Calculated properties

rev-vdW-DF2 run on cyclo-[C(CHC)CCHCHCH] on Al-terminated RuAl(100) finished: d(C_ads–Al_surf), shortest = 1.94 Å, d(C_ads–Ru_surf), shortest = 2.23 Å, longest C-C bond length in the adsorbate = 1.47 Å
rev-vdW-DF2 run on Ni(iPr-dad)2 adsorbed on Al/Ni-terminated NiAl(110) precovered with 12.2 Al per nm², 1.64 nm² cell, iPr-dad: 1,4-diisopropyl-1,4-diazabutadiene finished: d(C_ads–Al_surf), shortest = 2.32 Å, longest C-C bond length in the adsorbate = 1.53 Å, largest Ni-N bond length inside the adsorbate = 1.93 Å, largest C-N bond length inside the adsorbate = 1.47 Å
rev-vdW-DF2 run on cyclo-[CCHCHCHCH] on Al-terminated Al3Ti(110) finished: d(C_ads–Al_surf), shortest = 1.97 Å, longest C-C bond length in the adsorbate = 1.48 Å, intra-adsorbate C–H bond length = 1.09 Å
rev-vdW-DF2 run on CH3CH(CH2)NC(CH3)NCH(CH3)CH3 adsorbed on Al-terminated θ-CuAl2(001) finished: d(C_ads–Al_surf), shortest = 2.04 Å, d(N_ads–Al_surf), shortest = 1.94 Å, longest C-C bond length in the adsorbate = 1.54 Å, largest C-N bond length inside the adsorbate = 1.50 Å
rev-vdW-DF2 run on cyclo-[CH2CH2CH2CH2CH] on Al-terminated Al3Ta(110) finished: d(C_ads–Al_surf), shortest = 2.04 Å, longest C-C bond length in the adsorbate = 1.55 Å
rev-vdW-DF2 run on cyclic surface species cyclo[CCHCHCHCH] on the mixed aluminum/scandium-terminated Al3Sc(111) face finished: d(C_ads–Al_surf), shortest = 1.99 Å, d(C_ads–Sc_surf), shortest = 2.41 Å, longest C-C bond length in the adsorbate = 1.44 Å, intra-adsorbate C–H bond length = 1.09 Å
r2SCAN+rVV10 run on AlHMe2 adsorbed on bare α-Al2O3(0001), coverage 0.73 per nm², reacted: split into AlCH3 (on O), H (on Al) and CH3 (on Al), 1 Al-H and 1 Al-C bonds opened finished: length of the shortest adsorbate-to-surface C-Al bond = 1.95 Å, length of the shortest adsorbate-to-surface Al-O bond = 1.81 Å, length of the shortest adsorbate-to-surface H-Al bond = 1.59 Å
rev-vdW-DF2 run on CH2N adsorbed on Al-terminated γ-TiAl(110) finished: d(C_ads–Al_surf), shortest = 2.02 Å, d(N_ads–Al_surf), shortest = 2.02 Å, d(N_ads–Ti_surf), shortest = 2.03 Å, intra-adsorbate C–H bond length = 1.10 Å, intra-adsorbate C–N bond length = 1.47 Å
rev-vdW-DF2 run on cyclic surface species cyclo[C(CHCH3)CHCHCHCH] on the mixed aluminum/iridium-terminated IrAl(110) face finished: d(C_ads–Al_surf), shortest = 2.52 Å, d(C_ads–Ir_surf), shortest = 2.21 Å, longest C-C bond length in the adsorbate = 1.51 Å
rev-vdW-DF2 run on CCHCHCC adsorbed on the Al/Rh-terminated RhAl(110) surface finished: d(C_ads–Al_surf), shortest = 2.00 Å, d(C_ads–Rh_surf), shortest = 2.03 Å, longest C-C bond length in the adsorbate = 1.40 Å, largest C-H bond length inside the adsorbate = 1.10 Å
vdW-DF2 run on Al(111) with adsorbed CF2 and no other surface species or termination layer, 0.91 intact molecules per nm² (remark: at best metastable, as a reacted form is lower in r2SCAN+rVV10) finished: length of the shortest adsorbate-to-surface C-Al bond = 2.09 Å